DFT results

trigonal NbW3S7Se [P3m1, #156] by r2SCAN+D3(BJ) -> ΔHf -0.99 eV atom⁻¹
tetragonal HfTaO4 [P-4m2, #115] by DFT (PBEsol) (remark: doubtful: it includes the strain energy of another functional's geometry) -> ΔHf -2.93 eV atom⁻¹
cubic ordered LiMg0.5Cd0.5 [Fm-3m, #225] by DFT (LDA) -> ΔHf -0.20 eV atom⁻¹
tetragonal PbCdCl4 [P4/mmm, #123] by TPSS (remark: doubtful: it includes the strain energy of another functional's geometry) -> ΔHf -1.04 eV atom⁻¹
tetragonal SrAg2As2 [P4/nmm, #129] by DFT (PBE) (remark: doubtful: it includes the strain energy of another functional's geometry) -> ΔHf -0.43 eV atom⁻¹
hexagonal WBiBr [P-6m2, #187] by DFT (PBE) (remark: doubtful: it includes the strain energy of another functional's geometry) -> ΔHf 0.53 eV atom⁻¹
rhombohedral ordered Mg0.5Cd0.5S [R3m, #160] by DFT (PBEsol) -> ΔHf -1.01 eV atom⁻¹
monoclinic WReSeTe3 [Pm, #6] by PBE+D3(BJ) -> ΔHf -0.09 eV atom⁻¹
monoclinic AuCu4Al5 [C2/m, #12] by PET-OMat-S (machine-learned potential) -> ΔHf -0.25 eV atom⁻¹
YNbO4 [P2/c], started as P2/c by LAK (remark: doubtful: it includes the strain energy of another functional's geometry) -> ΔHf -3.46 eV atom⁻¹
tetragonal Ba3Zr2S4Te3 [I4mm, #107] by DFT (PBE) -> ΔHf -1.54 eV atom⁻¹
Hf2TiVN4 [P2/m] by DFT (PBE) -> ΔHf -1.48 eV atom⁻¹